First-principles data

Within r2SCAN, Mo on C's site in Si2CN4 (Aea2) is found to have a Bader charge on Mo for defect charge state q = +2 of 2.20 e, a Bader charge on Mo for defect charge state q = +1 of 1.98 e, a Bader charge on Mo for defect charge state q = 0 of 1.66 e, a Bader charge on Mo for defect charge state q = -1 of 1.83 e, a Bader charge on Mo for defect charge state q = -2 of 2.03 e and a Bader charge on Mo for defect charge state q = -3 of 1.88 e.